DFT results

With r2SCAN, we obtain for magnesium manganese platinum oxide (MgMnPtO₆) (No. 163) a shear modulus of 106 GPa, a Young's modulus of 271 GPa, a Poisson ratio of 0.28, a density of 7.00 g/cm³, a hydrostatic bulk modulus of 201 GPa and a universal anisotropy index of 0.45.